Calculated properties

RhSn4 (space group Ccce) | LDA (remark: doubtful: it includes the strain energy of another functional's geometry) | energy of formation: -0.29 eV/atom
Pd3ZnIn2 (space group P4/mmm) | EV93 | computed band gap: 0.00 eV
Ru2CoCu(11-20) (space group P-6m2), 5.2 Å slab | LDA (remark: doubtful: it includes the strain energy of another functional's geometry) | surface energy: 3.40 J/m2
GeBi2Se4 (space group R-3m), neutral Ge-on-Bi antisite, under +0.8% of biaxial strain in the (0001) plane (on the ordered crystal's own axes), 28-atom cell, from the pure elements | optB88-vdW (remark: doubtful: it includes the strain energy of another functional's geometry) | defect formation energy: -0.48 eV
InGa2 (space group Fd-3m), Hg substituting for In, 1 in 8 | r2SCAN (remark: doubtful) | substitution energy: 0.07 eV
Hf4AuC2P(11-20) (space group P-6m2), 8.3 Å slab | HSE06 | computed band gap: 0.00 eV
Ru2CoCuAl2(110) (space group P4/mmm), 8.2 Å slab | HSE06 (remark: doubtful: it includes the strain energy of another functional's geometry) | surface energy: 2.09 J/m2
Hf4SeSTe6 (space group P3m1) | rev-vdW-DF2 | energy of formation: -1.00 eV/atom
SnSeTe(110) (space group C2/m), 15.1 Å slab | HSE06 (remark: doubtful: this k-mesh is coarse for a metal) | work function: 4.88 eV
RbLiO (space group Pnma), (100) surface, 9.7 Å film | r2SCAN | surface energy: 0.53 J/m2
LaHI2, neutral La vacancy in a sheet, 64-atom cell | PBEsol | net spin moment of the cell: 3 μB | largest spin moment on one atom: 0.457 μB
NbSe2 (space group P63/mmc) | optB88-vdW | density of states within about 0.4 eV of the Fermi level: 0.638 states/eV per atom